First-principles data

Formula; Case; Theory; Remark; O 1s BE shift (initial state only) vs. mean O BE of the defect-free film [eV]; Defect-induced initial-state shift in the O 1s binding energy of the same atom [eV]
amorphous Ga-Zn oxide (Ga:Zn = 5:1); "O atom (bonded to 2 Ga; to 2 Ga and 1 Zn without the defect; 3.84 Å from the defect) at interstitial H (charge -1; as a hydroxyl; nearest metals Ga at 2.3 Å, Ga at 2.4 Å, Ga at 2.6 Å, Ga at 2.7 Å and Zn at 3.1 Å)"; r²SCAN; "not checked against measurements; a learned potential made the glass; metals trap two of the electrons; without the cell's charged background, about 0.2 eV higher per unit of positive charge; with the core hole its sign may differ"; -0.54; -0.09
amorphous In-Zn-O with In:Zn = 1:2; "O atom (bonded to 1 In and 4 Zn; 3.35 Å from the defect) at an O vacancy holding one H (charge -1; as H on metal; the missing O was bonded to 4 Zn; nearest metals Zn at 1.7 Å, Zn at 1.7 Å, Zn at 1.9 Å, Zn at 2.3 Å and Zn at 3.2 Å)"; r²SCAN; "not checked against measurements; a learned potential made the glass; it may ionize in a larger cell; metals trap two of the electrons, and in HSE06 such forms are almost never as stable as charge +1; without the cell's charged background, about 0.2 eV higher per unit of positive charge; with the core hole its sign may differ"; 0.20; 0.06